Simulation summary

| Formula | Symmetry | Functional | Result |
|---|---|---|---|
| TaMo$_2$N$_2$ | P6$_3$/mmc, #194 | r2SCAN meta-GGA | volume 11.5 Å³/atom |
| Lu$_2$MgHfO$_6$ | P2$_1$/c, #14 | r2SCANh | calculated band gap 6.56 eV |